DFT results

Crystal & Symmetry & Case & Theory & r2SCAN work of adhesion to Cu(001) [J/m^2] & W$_{ad}$/W$_{coh}$ with Cu(001) (r2SCAN) \\
\hline
YCo$_{2}$B$_{2}$ & #139 & partner: Cu(001) & r2SCAN & 3.07 & 0.88 \\